With r2SCAN with HSE06 band edges, we obtain for Nb on the W site (NbW) in WSc6O12 (R-3, No. 148) (in the growth environment that most promotes this defect) a formation energy with Fermi level in mid gap of 0.28 eV.